{"compound": "Σ3 (110) twist grain boundary in bcc Nb", "method": "PBEsol + Landauer transport", "remark": "the same calculation in r2SCAN missed its lab check", "resistance–area product (RA) [fΩ m²]": 0.463, "1 − T̄ (T̄ = mean electron transmission probability) [%]": 46.7, "area-normalised Landauer conductance, G/A [×10¹⁵ S/m²]": 1.008}
{"compound": "the third transition state in the aqueous cleavage of the Si-H bond of Si(BH3⁻)(SiH3)(OH)-H (a cluster model of silicon with boron) by OH⁻", "system": "3 further explicit waters, etchant at 1 mol/L, associative path; at this point: H transfer", "method": "ωB97M-V/SMD//B3LYP-D4", "remark": "continuum solvation is poor at so high a charge", "central Si atomic charge (IAO) [e]": 1.16, "partial charge on the leaving hydrogen from intrinsic atomic orbital analysis [e]": -0.48}
{"compound": "the reaction SiH2Cl* → SiH2* + Cl* on Si-terminated C49-TiSi2(021) (axes a < c < b)", "method": "rev-vdW-DF2", "remark": "this method missed its lab check", "activation energy from the adsorbed reactant [eV]": 0.57}
{"compound": "lone manganese (Mn) atom on free-standing monolayer h-BN with an isolated B vacancy, lattice stretched 2% in both in-plane directions", "system": "at the transition state for passing through", "method": "r2SCAN+rVV10", "perpendicular distance from the mid-plane of the sheet [Å]": 0.00, "Bader charge of Mn [e]": 1.51, "Hirshfeld-partitioned spin magnetization on Mn [Bohr magnetons]": 3.55, "total spin moment M_tot [Bohr magnetons]": 4, "minimum Mn–N separation [Å]": 1.79, "E_def of the sheet [eV]": 0.74}